the aqueous cleavage of the Ge-H bond of Ge(SiH3)2F-H (a cluster model of SiGe) by water (3 further explicit waters, in pure water, associative path) was studied in ωB97M-V/C-PCM//B3LYP-D4 (remark: this method missed its lab check; no saddle was found, so a constrained structure stands in for it), where its ΔG‡(TS1) vs. separated reactants (Ge–O formation, 25 °C) equals 28.6 kJ/mol.

the aqueous cleavage of the Si-O bond of SiH3-OSiH3 (a cluster model of hydrogen silsesquioxane) by HF (3 further explicit waters, etchant at 1 mol/L, associative path) was studied in ωB97M-V/SMD//B3LYP-D4 (remark: this method missed its lab check; in ωB97M-V/SMD it lies below a neighboring minimum, so is no barrier from that side), where its first transition-state Gibbs energy referenced to infinitely separated reactants (silicon–fluorine bond formation and 2 hydrogen transfers, 25 °C) equals 50.1 kJ/mol and its ΔG(TS2, 2 H transfers) vs. separated reactants at 25 °C equals 47.9 kJ/mol.